Calculated properties

Crystal, Symmetry, System, Theory, Vacuum work function [eV]
Sr2ZnAl3 (010) surface, "Cm, no. 8", slab thickness = 9.4 Å, OFR2, 3.36
Hf3ZrTiSe10, -, "chlorine-on-selenium substitution (site 2 of 10) in a sheet, site fraction 1/20", r²SCAN+D3(BJ)-ATM, 5.06
Ta3Cu2Al3 (11-20) surface, "P3m1, no. 156", slab thickness = 10.9 Å, PBEsol, 4.45
Sn2Se3, R-3m, "sheet, 2 layers", rVV10, 5.32